amorphous gallium-zinc oxide (1:5 Ga:Zn), O atom (neighbours Zn at 1.83 Å (which has 4 O), Zn at 1.86 Å (4 O), Zn at 1.91 Å (4 O); 2.74 Å from the defect) at an O vacancy (charge +2; the missing O was bonded to 1 Ga and 2 Zn; nearest metals Ga at 2.4 Å, Zn at 2.7 Å, Zn at 2.7 Å, Zn at 2.7 Å and Zn at 2.8 Å) / r2SCAN with half a core hole (remark: such values missed their lab check; a learned potential made the glass) / O K-edge absorption onset shift relative to the same atom without the defect -0.24 eV / O K-edge absorption centroid shift relative to the same atom without the defect 0.13 eV
In-Ga-Zn oxide (amorphous, 3:1:1 metal atomic ratio), O atom (neighbours Ga at 1.87 Å (which has 4 O), In at 2.18 Å (5 O), In at 2.26 Å (3 O), In at 2.34 Å (6 O); 2.45 Å from the defect) at an O vacancy (charge 0; the missing O was bonded to 2 In and 1 Ga; nearest metals In at 1.4 Å, Ga at 1.8 Å, In at 2.9 Å, In at 3.3 Å and Zn at 3.5 Å) / r2SCAN with a full core hole (remark: such values missed their lab check; a learned potential made the glass; includes a lasting rearrangement of the glass) / O K-edge absorption onset shift relative to the same atom without the defect 0.22 eV / O K-edge absorption centroid shift relative to the same atom without the defect -0.03 eV
amorphous indium-zinc oxide (1:5 In:Zn), O atom (neighbours Zn at 1.93 Å (which has 3 O), Zn at 1.94 Å (4 O), Zn at 2.01 Å (4 O), Zn at 2.13 Å (4 O); 1.95 Å from the defect) at an O vacancy (charge +2; the missing O was bonded to 4 Zn; nearest metals Zn at 2.1 Å, Zn at 2.4 Å, Zn at 2.5 Å, Zn at 3.1 Å and Zn at 3.2 Å) / r2SCAN with a full core hole (remark: such values missed their lab check; a learned potential made the glass; includes a lasting rearrangement of the glass) / O K-edge absorption onset shift relative to the same atom without the defect 0.26 eV / O K-edge absorption centroid shift relative to the same atom without the defect -0.38 eV
amorphous gallium-zinc oxide (5:1 Ga:Zn), O atom (neighbours Ga at 1.83 Å (which has 4 O), Ga at 1.91 Å (4 O), Zn at 2.00 Å (5 O); 2.59 Å from the defect) at an O vacancy (charge 0; the missing O was bonded to 3 Ga; nearest metals Ga at 1.5 Å, Ga at 1.8 Å, Ga at 2.4 Å, Zn at 3.2 Å and Ga at 3.5 Å) / LAK with a full core hole on r2SCAN geometries (remark: such values missed their lab check; a learned potential made the glass) / O K-edge absorption onset shift relative to the same atom without the defect 0.07 eV / O K-edge absorption centroid shift relative to the same atom without the defect -0.32 eV